Compound & System & Functional & Remark & Thermodynamic transition level ε(0/-1) referenced to the valence band maximum of monoclinic HfO$_2$ [eV] \\
\hline
an O vacancy with added H near the interface of monoclinic HfO2(001) on amorphous SiO2 & 1.5 Å into the monoclinic HfO2 from interface 1 & TASK & one site in one model; a metastable level in HSE06; the defect moves or rebonds away from this site; includes a wider rearrangement of the stack; the same calculation in HSE06 missed its lab check & 3.98 \\